At the r2SCAN level, MoW2O9 (space group Cmmm) (remark: doubtful: the cell and its end members may not have kept one structure) shows an energy of mixing ΔE$_{mix}$ (reference states: WO$_{3}$ and MoO$_{3}$, both in space group P6/mmm) of 0.950 meV/atom.